{"formula": "gas-phase dissociative ionization e⁻ + TaF5(OMe2) → TaF4(OMe2) + F⁺ + 2 e⁻", "xc": "PBE0-D3(BJ)//ωB97X-D3(BJ)", "remark": "not checked against measurements", "thermochemical onset at 0 K [eV]": 23.59}
{"formula": "gas-phase dissociative electron attachment e⁻ + HfCpCl2 → HfCpCl⁻ + Cl", "xc": "PBE0-D3(BJ)//ωB97X-D3(BJ)", "remark": "not checked against measurements", "thermochemical onset at 0 K [eV]": 4.62}
{"formula": "the gas-phase dissociative electron attachment e⁻ + isoprene → CH2CHC(CH2)2⁻ + H", "case": "parent molecule: 2-methyl-1,3-butadiene", "xc": "B2GP-PLYP-D3(BJ)//ωB97X-D3(BJ)", "remark": "not checked against measurements", "thermochemical onset at 0 K [eV]": 3.12}
{"formula": "the gas-phase ion-pair formation e⁻ + SnMe3(NEt2) → SnMe2(NEt2)⁺ + CH3⁻ + e⁻", "xc": "PBE0-D3(BJ)//ωB97X-D3(BJ)", "remark": "not checked against measurements", "thermochemical onset at 0 K [eV]": 8.68}
{"formula": "gas-phase dissociative electron attachment e⁻ + c-C4F8 → c-C4F7 + F⁻", "case": "parent molecule: octafluorocyclobutane", "xc": "PBE0-D3(BJ)//ωB97X-D3(BJ)", "remark": "not checked against measurements", "thermochemical onset at 0 K [eV]": 1.45}
{"formula": "gas-phase dissociative electron attachment e⁻ + Me2O → CH2OMe + H⁻", "case": "parent molecule: dimethyl ether", "xc": "ωB97M-V//ωB97X-D3(BJ)", "remark": "not checked against measurements", "thermochemical onset at 0 K [eV]": 3.28}
{"formula": "dissociation of an isolated GaBrI molecule into GaI and Br⁻ upon capture of a free electron", "xc": "r2SCAN-D4//ωB97X-D3(BJ)", "remark": "not checked against measurements", "thermochemical onset at 0 K [eV]": -1.42}
{"formula": "gas-phase ion-pair formation e⁻ + Ti(NH2)(NMe2) → Ti(NMe2)⁺ + NH2⁻ + e⁻", "xc": "CCSD(T)//ωB97X-D3(BJ)", "remark": "not checked against measurements; a structure keeps a stray imaginary mode", "thermochemical onset at 0 K [eV]": 9.44}
{"formula": "PH(OH)⁺ + H + 2e⁻ channel in electron ionization of gaseous PH2(OH)", "xc": "ωB97M-V//ωB97X-D3(BJ)", "remark": "not checked against measurements", "thermochemical onset at 0 K [eV]": 11.45}
{"formula": "the gas-phase dissociative electron attachment e⁻ + ZnH(NiPr2) → ZnH⁻ + NiPr2", "xc": "B2GP-PLYP-D3(BJ)//ωB97X-D3(BJ)", "remark": "not checked against measurements", "thermochemical onset at 0 K [eV]": 2.44}
{"formula": "gas-phase dissociative ionization e⁻ + GeCl3(NEtMe) → GeCl2(NEtMe)⁺ + Cl + 2 e⁻", "xc": "r2SCAN-D4//ωB97X-D3(BJ)", "remark": "not checked against measurements", "thermochemical onset at 0 K [eV]": 11.03}
{"formula": "the gas-phase dissociative electron attachment e⁻ + S(OH) → S + OH⁻", "xc": "PBE0-D3(BJ)//ωB97X-D3(BJ)", "remark": "not checked against measurements", "thermochemical onset at 0 K [eV]": 1.73}